compound; case; method; remark; result
an isolated pair of neutral F and Si atoms; lowest electronic state found, relative to the separate atoms; scalar-relativistic Hartree-Fock; not checked against measurements; "pair potential V(r) at r = 0.8 Å 75.44 eV; pair potential V(r) at r = 0.9 Å 39.84 eV; pair potential V(r) at r = 1 Å 19.44 eV; pair potential V(r) at r = 1.1 Å 7.939 eV; pair potential V(r) at r = 1.2 Å 1.580 eV; pair potential V(r) at r = 1.3 Å -1.808 eV"
an isolated pair of neutral Ar and Pd atoms; lowest electronic state found, relative to the separate atoms; scalar-relativistic LDA; not checked against measurements; "pair potential V(r) at r = 0.25 Å 8739.2 eV; pair potential V(r) at r = 0.3 Å 5817.2 eV; pair potential V(r) at r = 0.35 Å 3999.1 eV; pair potential V(r) at r = 0.4 Å 2782.5 eV; pair potential V(r) at r = 0.45 Å 1999.1 eV; pair potential V(r) at r = 0.5 Å 1475.0 eV"
free pair of neutral tin and platinum atoms; lowest state found, E(AB) − E(A) − E(B); scalar-relativistic PBE0; "not checked against measurements; lacks spin-orbit coupling, which matters here"; "pair potential V(r) at r = 1.8 Å 4.089 eV; pair potential V(r) at r = 2 Å -1.758 eV; pair potential V(r) at r = 2.2 Å -3.731 eV"
free pair of neutral selenium and antimony atoms; lowest state found, E(AB) − E(A) − E(B); scalar-relativistic r²SCAN; not checked against measurements; "pair potential V(r) at r = 1.3 Å 55.56 eV; pair potential V(r) at r = 1.4 Å 36.22 eV; pair potential V(r) at r = 1.5 Å 22.93 eV; pair potential V(r) at r = 1.6 Å 13.75 eV; pair potential V(r) at r = 1.8 Å 3.199 eV; pair potential V(r) at r = 2 Å -1.381 eV"
free pair of neutral lanthanum and mercury atoms; lowest state found, E(AB) − E(A) − E(B); scalar-relativistic Hartree-Fock; not checked against measurements; "pair potential V(r) at r = 1.5 Å 48.36 eV; pair potential V(r) at r = 1.6 Å 33.91 eV; pair potential V(r) at r = 1.8 Å 17.33 eV; pair potential V(r) at r = 2 Å 9.176 eV; pair potential V(r) at r = 2.2 Å 4.894 eV; pair potential V(r) at r = 2.4 Å 2.568 eV"
free pair of neutral bromine and hafnium atoms; lowest state found, E(AB) − E(A) − E(B); scalar-relativistic LDA; "not checked against measurements; lacks spin-orbit coupling, which matters here"; "pair potential V(r) at r = 1.8 Å 1.210 eV; pair potential V(r) at r = 2 Å -3.172 eV; pair potential V(r) at r = 2.2 Å -4.811 eV"
free pair of neutral calcium and cobalt atoms; lowest state found, E(AB) − E(A) − E(B); scalar-relativistic Hartree-Fock; not checked against measurements; "pair potential V(r) at r = 0.5 Å 1025.7 eV; pair potential V(r) at r = 0.6 Å 541.0 eV; pair potential V(r) at r = 0.7 Å 294.2 eV; pair potential V(r) at r = 0.8 Å 169.8 eV; pair potential V(r) at r = 0.9 Å 103.9 eV; pair potential V(r) at r = 1 Å 66.61 eV"
free pair of neutral lithium and silicon atoms; lowest state found, E(AB) − E(A) − E(B); scalar-relativistic MP2; not checked against measurements; "pair potential V(r) at r = 1.2 Å 8.619 eV; pair potential V(r) at r = 1.3 Å 6.283 eV; pair potential V(r) at r = 1.4 Å 4.468 eV; pair potential V(r) at r = 1.5 Å 2.668 eV; pair potential V(r) at r = 1.6 Å 1.283 eV; pair potential V(r) at r = 1.8 Å -0.501 eV"
free pair of neutral yttrium and hafnium atoms; lowest state found, E(AB) − E(A) − E(B); scalar-relativistic Hartree-Fock; not checked against measurements; "pair potential V(r) at r = 0.8 Å 579.4 eV; pair potential V(r) at r = 0.9 Å 359.4 eV; pair potential V(r) at r = 1 Å 227.3 eV"
free pair of neutral iron and lead atoms; lowest state found, E(AB) − E(A) − E(B); scalar-relativistic MP2; "not checked against measurements; lacks spin-orbit coupling, which matters here; less sure, as one determinant describes the pair poorly"; "pair potential V(r) at r = 1 Å 190.6 eV; pair potential V(r) at r = 1.3 Å 53.38 eV; pair potential V(r) at r = 1.4 Å 34.30 eV; pair potential V(r) at r = 1.5 Å 22.90 eV; pair potential V(r) at r = 1.6 Å 14.44 eV"
free pair of neutral titanium and gallium atoms; lowest state found, E(AB) − E(A) − E(B); scalar-relativistic MP2; not checked against measurements; "pair potential V(r) at r = 0.6 Å 631.8 eV; pair potential V(r) at r = 0.7 Å 368.7 eV; pair potential V(r) at r = 0.8 Å 230.0 eV; pair potential V(r) at r = 0.9 Å 147.9 eV; pair potential V(r) at r = 1 Å 95.38 eV; pair potential V(r) at r = 1.1 Å 61.04 eV"
free pair of neutral argon and cobalt atoms; lowest state found, E(AB) − E(A) − E(B); scalar-relativistic MP2; not checked against measurements; "pair potential V(r) at r = 1.2 Å 26.14 eV; pair potential V(r) at r = 1.8 Å 2.350 eV; pair potential V(r) at r = 2 Å 1.063 eV; pair potential V(r) at r = 2.2 Å 0.422 eV; pair potential V(r) at r = 2.6 Å 0.132 eV; pair potential V(r) at r = 2.8 Å 0.075 eV"